Calculated properties

We ran r2SCAN on tetragonal LuCuAs₂ (1 0 0) (P4/nmm) (film thickness 9.5 Å) and found that its nearest-neighbor distance averaged over all atoms is 2.583 Å, its film thickness (nucleus to nucleus) is 8.060 Å and its closest atom–atom distance is 2.314 Å.
We ran r2SCAN on the (100) surface of Li2RuSnO6 (Pnn2) (7.4 Å film) and found that its nearest-neighbor distance averaged over all atoms is 1.894 Å, its film thickness (nucleus to nucleus) is 7.302 Å and its closest atom–atom distance is 1.691 Å.